First-principles data

| Crystal | Symmetry | Case | Functional | Remark | Result |
|---|---|---|---|---|---|
| copper thiogallate (CuGaS2) | #31 | at 300 K | r2SCAN | - | upper cut-off frequency enclosing 50% of the integrated spectral thermal conductivity κ(ω) 36 cm^-1; upper cut-off frequency enclosing 90% of the integrated spectral thermal conductivity κ(ω) 96 cm^-1 |
| B2CaHfO6 | #148 | - | r2SCAN | - | binding energy per atom relative to free atoms (SOC included) 6.95 eV per atom |
| Mg3SeTe2 | #9 | free carriers (electrons) | HSE06+SOC | - | maximum PF/τ at 300 K 5.4 ×10¹⁰ W/(m K² s); maximum PF/τ at 600 K 18 ×10¹⁰ W/(m K² s); maximum PF/τ at 900 K 31 ×10¹⁰ W/(m K² s) |
| CdCl5K2Li | #36 | - | r2SCAN+rVV10 | - | average on-site IFC (K) 36 N/m; average on-site IFC (Li) 48 N/m; average on-site IFC (Cd) 88 N/m; average on-site IFC (Cl) 53 N/m |
| MoO6ScZr | #102 | at 300 K | r2SCAN+U | - | a-axis lattice thermal conductivity of a single 100 nm grain 4.7 W m-1 K-1; lattice thermal conductivity κ_L of an individual 100 nm crystallite along the b axis 4.7 W m-1 K-1; intragranular κ_lat along the c axis (grain size 100 nm) 4.1 W m-1 K-1 |
| TeSe4 | Cc | - | r2SCAN+SOC | The undoped crystal's own electrons and holes change the coefficient by 10 μV/K or more up to 10¹⁸ per cm³ at 600 K and up to 10¹⁹ at 900 K, and the second set's often at heavier doping and lower temperature too. Those values hang on the gap, and on giving electrons and holes the same relaxation time. r2SCAN usually makes a gap too narrow. HSE06 gives these bands a gap of 1.09 eV | thermopower S (undoped, T = 600 K) 213 μV K⁻¹; thermopower S (undoped, T = 900 K) 168 μV K⁻¹ |
| Pd3S8 | #148 | - | r2SCAN | - | atomic volume 18.3 Å³/atom |
| yttrium orthoniobate (YNbO4) | #13 | hole carriers | HSE06+SOC | - | maximum PF/τ at 300 K 6.0 ×10¹⁰ W/(m K² s); maximum PF/τ at 600 K 22 ×10¹⁰ W/(m K² s); maximum PF/τ at 900 K 37 ×10¹⁰ W/(m K² s) |
| F6MgRu | #148 | - | r2SCAN | - | average on-site IFC (Mg) 171 N/m; average on-site IFC (Ru) 722 N/m; average on-site IFC (F) 145 N/m |
| ErO2Rb | #166 | - | r2SCAN | - | highest phonon frequency ω_max 522 cm^-1; zone-center wavenumber ν_LO of the highest longitudinal mode 507 cm^-1; DOS-weighted average phonon frequency ω_av 243 cm^-1; θ_D (from mean phonon frequency) 467 K; max. phononic bandgap width 36 cm^-1; phonon zero-point energy E_ZP 45.3 meV/atom |
| Y6C2N | C2/m | - | r2SCAN+rVV10 | - | net magnetic moment μ 0.11 Bohr magnetons per atom |
| rock-salt SrSe | Fm-3m | at 300 K | r2SCAN+rVV10 | - | frequency below which phonons contribute 50% of κ_L in 100 nm grains 90 cm^-1; frequency below which phonons contribute 90% of κ_L in 100 nm grains 137 cm^-1 |